formula  space group  case  functional  remark  result
baddeleyite-type HfO2  -  Al dopant on a Hf site next to an interstitial H atom, net spin 1 μB at charge -1 and 0 μB at charge -2, in a metastable form at charge -2  HISS  one charge is never the lowest (negative U); a lower electronic state was found; depends on the cell's size; the host also self-traps holes; such values missed their lab check  emission linewidth at 0 K for hole capture by the -2 charge state 0.51 eV
ordered Hf0.5Zr0.5O2  Pc  Ga dopant on a Hf site, net spin 1 μB at charge -2 and 0 μB at charge -3  DD-r2SCAN  one charge is never the lowest (negative U); the same atoms are lower as another defect; a lower electronic state was found; the host also self-traps holes; such values missed their lab check  emission linewidth at 0 K for hole capture by the -3 charge state 0.55 eV
beta-Si3N4  P63/m  Bi on Si's site, net spin 0 μB at charge -1 and 1 μB at charge -2  HSE  it has rearranged away from the named sites; such values missed their lab check  emission linewidth at 0 K for hole capture by the -2 charge state 0.51 eV
4H-SiC  P63mc  Ag dopant on a Si site, on the hexagonal site of Si, net spin 1 μB at charge -2 and 0 μB at charge -3, in a metastable form at charge -3  DD-r2SCAN  such values missed their lab check  0 K emission peak width (FWHM) for capture of a CBM electron by the -2 charge state 0.36 eV; emission linewidth at 0 K for hole capture by the -3 charge state 0.35 eV
diamond-cubic Ge  Fd-3m  vacancy of Ge next to interstitial F, net spin 1 μB at charge 0 and 2 μB at charge -1  DD-r2SCAN  the spin is unsure; such values missed their lab check  0 K emission peak width (FWHM) for capture of a CBM electron by the 0 charge state 0.07 eV; emission linewidth at 0 K for hole capture by the -1 charge state 0.05 eV
hexagonal GaN  -  interstitial W atom, net spin 0 μB at charge +4 and 1 μB at charge +3, in a metastable form at charge +4  DD-r2SCAN  such values missed their lab check  0 K emission peak width (FWHM) for capture of a CBM electron by the +4 charge state 0.37 eV
corundum (Al2O3)  -  Ru dopant on an Al site, net spin 1 μB at charge 0 and 0 μB at charge -1  HSE  such values missed their lab check  0 K emission peak width (FWHM) for capture of a CBM electron by the 0 charge state 0.71 eV; emission linewidth at 0 K for hole capture by the -1 charge state 0.73 eV
low quartz (SiO2)  -  interstitial H atom next to interstitial O, net spin 1 μB at charge 0 and 0 μB at charge -1, in a metastable form at charge -1  DD-r2SCAN  such values missed their lab check  0 K emission peak width (FWHM) for capture of a CBM electron by the 0 charge state 0.68 eV; emission linewidth at 0 K for hole capture by the -1 charge state 0.68 eV
diamond cubic Si  Fd-3m  substitutional S dopant next to an interstitial Ni atom, net spin 0 μB at charge +2 and 1 μB at charge +1  HISS  such values missed their lab check  0 K emission peak width (FWHM) for capture of a CBM electron by the +2 charge state 0.07 eV; emission linewidth at 0 K for hole capture by the +1 charge state 0.17 eV
hafnon (HfSiO4)  -  vacant O site, net spin 1 μB at charge -1 and 0 μB at charge -2  DD-r2SCAN  one charge is never the lowest (negative U); the spin is unsure; a lower electronic state was found; such values missed their lab check  emission linewidth at 0 K for hole capture by the -2 charge state 0.51 eV
baddeleyite (ZrO2)  -  Te dopant on an O site, on the O site with 4 Zr neighbours at a mean 2.21 Å, net spin 0 μB at charge +4 and 1 μB at charge +3  HISS  it has rearranged away from the named sites; one charge is never the lowest (negative U); an unsure charge correction; such values missed their lab check  0 K emission peak width (FWHM) for capture of a CBM electron by the +4 charge state 0.51 eV
cubic diamond (C)  -  substitutional Cu dopant, net spin 2 μB at charge -1 and 1 μB at charge -2  HSE  such values missed their lab check  emission linewidth at 0 K for hole capture by the -2 charge state 0.20 eV
zinc blende Si0.5Ge0.5  F-43m  Se dopant on a Si site, an ordered alloy, net spin 0 μB at charge +2 and 1 μB at charge +1  HISS  such values missed their lab check  0 K emission peak width (FWHM) for capture of a CBM electron by the +2 charge state 0.07 eV; emission linewidth at 0 K for hole capture by the +1 charge state 0.07 eV
InGaZnO4  P2/m  Mg on Zn's site next to a vacancy of O, with its cations ordered, on the O site with 3 In + 1 Zn neighbours at a mean 2.12 Å, net spin 1 μB at charge +1 and 0 μB at charge 0, in a metastable form at charge 0  HSE  one charge is never the lowest (negative U); the pair isn't bound at some charges; such values missed their lab check  emission linewidth at 0 K for hole capture by the 0 charge state 0.43 eV